Q: What does DFT (r2SCAN) give for an O atom (bonded to 4 In; 3.14 Å from the defect) at interstitial H (charge -1; as H on metal; nearest metals In at 1.8 Å, In at 2.1 Å, In at 2.3 Å, In at 2.8 Å and In at 3.5 Å) in amorphous In-Ga oxide (In:Ga = 3:1) (remark: such values missed their lab check; a learned potential made the glass; usually not the lowest form at this charge)?
A: The nuclear quadrupole coupling constant C_Q of ¹⁷O is 3.24 MHz and the EFG asymmetry parameter η is 0.51.

Q: What does DFT (r2SCAN) give for an O atom (neighbours Ga at 1.86 Å (which has 4 O), Zn at 2.00 Å (4 O), In at 2.19 Å (5 O), In at 2.57 Å (4 O); 2.23 Å from the defect) at an O vacancy (charge 0; the missing O was bonded to 2 In and 1 Ga; nearest metals In at 1.5 Å, In at 2.0 Å, Ga at 2.1 Å, Ga at 3.2 Å and Zn at 3.4 Å) in amorphous In-Ga-Zn oxide (In:Ga:Zn = 2:1:2) (remark: such values missed their lab check; a learned potential made the glass; the sign means little, as η is near 1)?
A: The nuclear quadrupole coupling constant C_Q of ¹⁷O is 3.39 MHz and the EFG asymmetry parameter η is 0.88.

Task: estimate the LAK on r²SCAN geometries result for an O atom (bonded to 3 Ga; 2.77 Å from the defect) at an O vacancy (charge 0; the missing O was bonded to 3 Ga; nearest metals Ga at 1.5 Å, Ga at 1.5 Å, Ga at 2.4 Å, Ga at 2.9 Å and Ga at 3.3 Å) in amorphous Ga-Zn oxide (Ga:Zn = 5:1) (remark: such values missed their lab check; a learned potential made the glass).
Answer: nuclear quadrupole coupling constant C_Q of ¹⁷O 5.73 MHz

Task: estimate the DFT (r2SCAN) result for an O atom (bonded to 3 In and 1 Ga at 1.85 to 2.32 Å) in In-Ga-O in the amorphous phase (In:Ga at. ratio 2:1) (defect-free, quenched sample 5) (remark: such values missed their lab check; a learned potential made the glass).
Answer: nuclear quadrupole coupling constant C_Q of ¹⁷O -3.13 MHz and EFG asymmetry parameter η 0.47

Task: estimate the HSE06 on r²SCAN geometries result for an O atom (bonded to 3 In and 1 Ga at 2.00 to 2.31 Å) in amorphous oxide with a metal composition of In:Ga:Zn = 3:1:1 (defect-free, quenched sample 7) (remark: such values missed their lab check; a learned potential made the glass).
Answer: nuclear quadrupole coupling constant C_Q of ¹⁷O -2.05 MHz

Task: estimate the LAK on r²SCAN geometries result for an O atom (bonded to 2 Ga and 1 Zn; 3.81 Å from the defect) at an O vacancy holding two H (charge +2; as one H on metal and a hydroxyl; the missing O was bonded to 1 Ga and 2 Zn; nearest metals Ga at 1.7 Å, Zn at 2.1 Å, Zn at 2.1 Å, Zn at 2.9 Å and Zn at 3.8 Å) in Ga-Zn-O in the amorphous phase (Ga:Zn at. ratio 1:1) (remark: such values missed their lab check; a learned potential made the glass).
Answer: nuclear quadrupole coupling constant C_Q of ¹⁷O 4.70 MHz

Q: What does DFT (r2SCAN) give for an O atom (bonded to 2 In and 1 Ga at 1.82 to 2.14 Å) in amorphous In-Ga-Zn oxide (In:Ga:Zn = 10:1:1) (defect-free, quenched sample 5) (remark: such values missed their lab check; a learned potential made the glass)?
A: The nuclear quadrupole coupling constant C_Q of ¹⁷O is 3.42 MHz and the EFG asymmetry parameter η is 0.51.

Task: estimate the HSE06 on r²SCAN geometries result for an O atom (bonded to 2 In and 1 Zn at 1.91 to 2.10 Å) in In-Zn-O in the amorphous phase (In:Zn at. ratio 1:2) (defect-free, quenched sample 5) (remark: such values missed their lab check; a learned potential made the glass).
Answer: nuclear quadrupole coupling constant C_Q of ¹⁷O 5.13 MHz

Task: estimate the DFT (r2SCAN) result for an O atom (bonded to 4 In; 2.88 Å from the defect) at interstitial H (charge +1; as a hydroxyl; nearest metals Zn at 2.4 Å, In at 2.6 Å, In at 2.7 Å, In at 2.7 Å and Zn at 3.0 Å) in In-Zn-O in the amorphous phase (In:Zn at. ratio 2:1) (remark: such values missed their lab check; a learned potential made the glass; includes a lasting rearrangement of the glass).
Answer: nuclear quadrupole coupling constant C_Q of ¹⁷O 2.45 MHz and EFG asymmetry parameter η 0.78

Q: What does DFT (r2SCAN) give for an O atom (bonded to 3 Ga; 3.34 Å from the defect) at interstitial H (charge -1; as a hydroxyl; nearest metals Ga at 2.4 Å, Ga at 2.5 Å, In at 2.6 Å, Ga at 2.8 Å and In at 3.2 Å) in amorphous oxide with a metal composition of In:Ga:Zn = 2:3:1 (remark: such values missed their lab check; a learned potential made the glass; the structure isn't a minimum in HSE06; metals trap two of the electrons, and in HSE06 such forms are almost never as stable as charge +1)?
A: The nuclear quadrupole coupling constant C_Q of ¹⁷O is 6.07 MHz and the EFG asymmetry parameter η is 0.24.

Task: estimate the HSE06 on r²SCAN geometries result for an O atom (bonded to 1 In and 2 Ga; 3.34 Å from the defect) at interstitial H (charge -1; as a hydroxyl; nearest metals Ga at 2.5 Å, In at 2.7 Å, In at 2.8 Å, In at 3.2 Å and Ga at 3.2 Å) in amorphous oxide with a metal composition of In:Ga:Zn = 1:4:1 (remark: such values missed their lab check; a learned potential made the glass; metals trap two of the electrons, and in HSE06 such forms are almost never as stable as charge +1; the sign means little, as η is near 1).
Answer: nuclear quadrupole coupling constant C_Q of ¹⁷O 5.10 MHz

Task: estimate the HSE06 on r²SCAN geometries result for an O atom (bonded to 4 Ga at 1.92 to 2.24 Å) in Ga$_{2}$O$_{3}$ with an amorphous structure (defect-free, quenched sample 5) (remark: such values missed their lab check; a learned potential made the glass; the sign means little, as η is near 1).
Answer: nuclear quadrupole coupling constant C_Q of ¹⁷O 2.75 MHz

Task: estimate the LAK on r²SCAN geometries result for an O atom (neighbours Zn at 1.97 Å (which has 4 O), Zn at 2.04 Å (4 O), In at 2.09 Å (5 O), In at 2.33 Å (6 O); 2.45 Å from the defect) at an O vacancy (charge 0; the missing O was bonded to 1 Ga and 3 Zn; nearest metals Ga at 1.4 Å, Zn at 1.7 Å, Zn at 1.8 Å, Zn at 2.5 Å and Zn at 3.5 Å) in amorphous oxide with a metal composition of In:Ga:Zn = 1:3:6 (remark: such values missed their lab check; a learned potential made the glass).
Answer: nuclear quadrupole coupling constant C_Q of ¹⁷O -1.30 MHz and EFG asymmetry parameter η 0.73

Task: estimate the LAK on r²SCAN geometries result for an O atom (of a hydroxyl; neighbours Zn at 2.00 Å (which has 4 O), In at 2.20 Å (5 O), In at 2.22 Å (5 O); H at 1.009 Å; 1.01 Å from the defect) at an O vacancy holding two H (charge +2; as one H on metal and a hydroxyl; the missing O was bonded to 2 In and 2 Zn; nearest metals Zn at 1.9 Å, In at 2.1 Å, Zn at 2.6 Å, In at 3.0 Å and In at 3.6 Å) in In-Zn-O in the amorphous phase (In:Zn at. ratio 1:1) (remark: such values missed their lab check; a learned potential made the glass).
Answer: nuclear quadrupole coupling constant C_Q of ¹⁷O -4.15 MHz and EFG asymmetry parameter η 0.34

Q: What does LAK on r²SCAN geometries give for an O atom (bonded to 1 In and 2 Ga; to 2 In and 1 Ga without the defect; 1.54 Å from the defect) at an O vacancy (charge +2; the missing O was bonded to 3 Ga; nearest metals Ga at 2.1 Å, Ga at 2.4 Å, Ga at 2.5 Å, In at 3.2 Å and Ga at 3.3 Å) in In-Ga-O in the amorphous phase (In:Ga at. ratio 1:2) (remark: such values missed their lab check; a learned potential made the glass)?
A: The nuclear quadrupole coupling constant C_Q of ¹⁷O is 4.74 MHz.

Q: What does HSE06 on r²SCAN geometries give for an O atom (bonded to 3 In and 1 Ga; 2.54 Å from the defect) at an O vacancy with one H 2.6 Å away (charge -1; as H on metal; the missing O was bonded to 3 In; the metals nearest to the vacant site are In at 1.7 Å, In at 1.8 Å, In at 2.3 Å, In at 3.1 Å and Ga at 3.4 Å) in amorphous In-Ga-Zn oxide (In:Ga:Zn = 2:1:1) (remark: such values missed their lab check; a learned potential made the glass; it may ionize in a larger cell; metals trap two of the electrons, and in HSE06 such forms are almost never as stable as charge +1)?
A: The nuclear quadrupole coupling constant C_Q of ¹⁷O is 2.13 MHz.

Task: estimate the DFT (r2SCAN) result for an O atom (bonded to 1 Ga and 2 Zn; 2.86 Å from the defect) at an O vacancy holding one H (charge -1; as H on metal; the missing O was bonded to 1 In and 2 Ga; nearest metals Ga at 1.9 Å, Ga at 1.9 Å, Zn at 3.0 Å, Ga at 3.1 Å and Ga at 3.2 Å) in amorphous In-Ga-Zn oxide (In:Ga:Zn = 1:2:1) (remark: such values missed their lab check; a learned potential made the glass; it may ionize in a larger cell; metals trap two of the electrons, and in HSE06 such forms are almost never as stable as charge +1; includes a lasting rearrangement of the glass).
Answer: nuclear quadrupole coupling constant C_Q of ¹⁷O 5.58 MHz and EFG asymmetry parameter η 0.43

Task: estimate the DFT (r2SCAN) result for an O atom (bonded to 3 In at 2.03 to 2.12 Å) in In-Zn-O in the amorphous phase (In:Zn at. ratio 5:1) (defect-free, quenched sample 7) (remark: such values missed their lab check; a learned potential made the glass).
Answer: nuclear quadrupole coupling constant C_Q of ¹⁷O 4.77 MHz and EFG asymmetry parameter η 0.55

Q: What does HSE06 on r²SCAN geometries give for an O atom (bonded to 1 Ga and 2 Zn at 1.83 to 1.92 Å) in amorphous In-Ga-Zn oxide (In:Ga:Zn = 1:3:2) (defect-free, quenched sample 6) (remark: such values missed their lab check; a learned potential made the glass)?
A: The nuclear quadrupole coupling constant C_Q of ¹⁷O is 4.43 MHz.

Task: estimate the HSE06 on r²SCAN geometries result for an O atom (bonded to 3 Ga; 3.16 Å from the defect) at an O vacancy (charge 0; the missing O was bonded to 1 In and 2 Ga; nearest metals Ga at 1.4 Å, In at 2.0 Å, Ga at 2.7 Å, Ga at 2.9 Å and Ga at 3.3 Å) in amorphous In-Ga oxide (In:Ga = 1:5) (remark: such values missed their lab check; a learned potential made the glass).
Answer: nuclear quadrupole coupling constant C_Q of ¹⁷O 4.23 MHz

Q: What does HSE06 on r²SCAN geometries give for an O atom (bonded to 1 In, 1 Ga and 1 Zn; 2.71 Å from the defect) at an O vacancy (charge 0; the missing O was bonded to 1 In, 2 Ga and 1 Zn; nearest metals In at 1.6 Å, Ga at 1.6 Å, Ga at 2.7 Å, Zn at 3.1 Å and Ga at 3.2 Å) in amorphous oxide with a metal composition of In:Ga:Zn = 3:2:1 (remark: such values missed their lab check; a learned potential made the glass; the structure isn't a minimum in HSE06)?
A: The nuclear quadrupole coupling constant C_Q of ¹⁷O is 5.96 MHz.

Task: estimate the HSE06 on r²SCAN geometries result for an O atom (bonded to 1 In and 3 Zn at 1.94 to 2.16 Å) in amorphous oxide with a metal composition of In:Ga:Zn = 1:1:4 (defect-free, quenched sample 5) (remark: such values missed their lab check; a learned potential made the glass).
Answer: nuclear quadrupole coupling constant C_Q of ¹⁷O 1.54 MHz

Task: estimate the LAK on r²SCAN geometries result for an O atom (bonded to 2 Ga and 1 Zn; 3.05 Å from the defect) at interstitial H (charge +1; as a hydroxyl; nearest metals Zn at 2.3 Å, Zn at 2.5 Å, Ga at 2.6 Å, Zn at 2.8 Å and Ga at 2.9 Å) in Ga-Zn-O in the amorphous phase (Ga:Zn at. ratio 1:2) (remark: such values missed their lab check; a learned potential made the glass; includes a lasting rearrangement of the glass).
Answer: nuclear quadrupole coupling constant C_Q of ¹⁷O 4.64 MHz

Q: What does HSE06 on r²SCAN geometries give for an O atom (bonded to 4 In; 3.10 Å from the defect) at an O vacancy with one H 2.5 Å away (charge -1; as H on metal; the missing O was bonded to 3 In; the metals nearest to the vacant site are In at 1.7 Å, In at 2.0 Å, In at 2.5 Å, In at 3.3 Å and In at 4.0 Å) in In$_{2}$O$_{3}$ with an amorphous structure (remark: such values missed their lab check; a learned potential made the glass; it may ionize in a larger cell; metals trap two of the electrons, and in HSE06 such forms are almost never as stable as charge +1)?
A: The nuclear quadrupole coupling constant C_Q of ¹⁷O is 1.80 MHz.

Q: What does HSE06 on r²SCAN geometries give for an O atom (bonded to 3 In and 1 Ga; 3.12 Å from the defect) at interstitial H (charge +1; as a hydroxyl; nearest metals In at 2.6 Å, Zn at 2.7 Å, In at 2.8 Å, In at 2.8 Å and Ga at 2.9 Å) in amorphous oxide with a metal composition of In:Ga:Zn = 5:1:6 (remark: such values missed their lab check; a learned potential made the glass)?
A: The nuclear quadrupole coupling constant C_Q of ¹⁷O is -1.92 MHz.

Task: estimate the HSE06 on r²SCAN geometries result for an O atom (bonded to 1 In, 1 Ga and 2 Zn; 3.05 Å from the defect) at an O vacancy holding one H (charge -1; as H on metal; the missing O was bonded to 2 In, 1 Ga and 1 Zn; nearest metals In at 2.0 Å, In at 2.2 Å, Zn at 2.5 Å, Ga at 3.0 Å and Zn at 3.1 Å) in amorphous oxide with a metal composition of In:Ga:Zn = 2:1:3 (remark: such values missed their lab check; a learned potential made the glass; metals trap two of the electrons, and in HSE06 such forms are almost never as stable as charge +1).
Answer: nuclear quadrupole coupling constant C_Q of ¹⁷O 1.76 MHz

Task: estimate the LAK on r²SCAN geometries result for an O atom (bonded to 3 In and 1 Zn; 2.61 Å from the defect) at an O vacancy holding two H (charge 0; as one H on metal and a hydroxyl; the missing O was bonded to 3 In; nearest metals In at 2.0 Å, In at 2.2 Å, In at 2.3 Å, Zn at 3.0 Å and In at 3.2 Å) in InGaZnO$_{4}$ with an amorphous structure (remark: such values missed their lab check; a learned potential made the glass; includes a lasting rearrangement of the glass).
Answer: nuclear quadrupole coupling constant C_Q of ¹⁷O 1.69 MHz

Task: estimate the LAK on r²SCAN geometries result for an O atom (bonded to 4 Zn; 3.44 Å from the defect) at interstitial H (charge +1; as a hydroxyl; nearest metals Zn at 2.2 Å, Zn at 2.4 Å, Zn at 2.4 Å, Zn at 2.7 Å and In at 2.7 Å) in amorphous In-Zn oxide (In:Zn = 1:5) (remark: such values missed their lab check; a learned potential made the glass; includes a lasting rearrangement of the glass).
Answer: nuclear quadrupole coupling constant C_Q of ¹⁷O -2.73 MHz

Q: What does DFT (r2SCAN) give for an O atom (bonded to 2 In and 2 Zn at 1.99 to 2.19 Å) in amorphous oxide with a metal composition of In:Ga:Zn = 5:1:3 (defect-free, quenched sample 6) (remark: such values missed their lab check; a learned potential made the glass)?
A: The nuclear quadrupole coupling constant C_Q of ¹⁷O is 3.39 MHz and the EFG asymmetry parameter η is 0.38.

Task: estimate the LAK on r²SCAN geometries result for an O atom (bonded to 3 In and 1 Zn; 3.29 Å from the defect) at an O vacancy with one H 2.8 Å away (charge -1; as H on metal; the missing O was bonded to 2 In, 1 Ga and 1 Zn; the metals nearest to the vacant site are In at 1.5 Å, In at 2.1 Å, Zn at 2.2 Å, Ga at 2.2 Å and Ga at 3.4 Å) in amorphous oxide with a metal composition of In:Ga:Zn = 3:1:2 (remark: such values missed their lab check; a learned potential made the glass; metals trap two of the electrons, and in HSE06 such forms are almost never as stable as charge +1).
Answer: nuclear quadrupole coupling constant C_Q of ¹⁷O 2.55 MHz

Q: What does HSE06 on r²SCAN geometries give for an O atom (bonded to 3 In and 1 Zn; 3.76 Å from the defect) at an O vacancy (charge +2; the missing O was bonded to 1 In, 1 Ga and 1 Zn; nearest metals In at 2.2 Å, Ga at 2.3 Å, Zn at 2.4 Å, Zn at 3.2 Å and Zn at 3.3 Å) in amorphous oxide with a metal composition of In:Ga:Zn = 1:1:2 (remark: such values missed their lab check; a learned potential made the glass)?
A: The nuclear quadrupole coupling constant C_Q of ¹⁷O is 3.45 MHz.